Simulation summary

Ru(0001) (clean surface), reaction MoO2Cl2 → MoO2Cl* + Cl*, 1.01 nm² slab cell, gas phase at 10 Pa
functional: transition-state theory on rev-vdW-DF2//r2SCAN+rVV10
remark: this method missed its lab check on sticking probabilities; an upper limit; no saddle was found; the adsorbed molecule has a nearly broken bond
log₁₀ of the net reaction rate per surface site (s⁻¹) at 150 °C, side reactions ignored: 4.3
log₁₀ of the net reaction rate per surface site (s⁻¹) at 250 °C, side reactions ignored: 4.2
log₁₀ of the net reaction rate per surface site (s⁻¹) at 350 °C, side reactions ignored: 4.2
log₁₀ of the net reaction rate per surface site (s⁻¹) at 450 °C, side reactions ignored: 4.1

a-SiO$_{2}$ slab with 4.1 surface OH per nm², tricarbonyl(1,3-cyclohexadiene)ruthenium adsorbed on a full inhibitor layer of butylphosphonic acid (bound by BuPO3H2 + OH* → PC4H10O3* + H2O; 3.4 per nm²), in-plane cell area 1.45 nm²
functional: r2SCAN+rVV10
remark: not checked against measurements; one patch of a glass that a learned potential made; the slab has a lower form
energy change on adsorption of the intact molecule (negative if bound): -0.77 eV